We ran ωB97M-V//ωB97X-D3(BJ) on the gas-phase dissociation SiMe3(CF3) → SiMe2(CF3) + CH3 (remark: not checked against measurements) and found that its dissociation energy at 0 K is 4.09 eV.
When the gas-phase dissociation AuMe2(PMe3) → AuMe(PMe3) + CH3 is calculated with B2GP-PLYP-D3(BJ)//ωB97X-D3(BJ) (remark: not checked against measurements), the dissociation energy at 0 K is 0.16 eV.